Q: What does LDA give for Li3MgSc4Pt4 [P-1, No. 2] (remark: doubtful: it includes the strain energy of another functional's geometry)?
A: The energy of mixing ΔE_mix (reference states: MgScPt and LiScPt, both in space group Cmcm) is 1.940 meV per atom.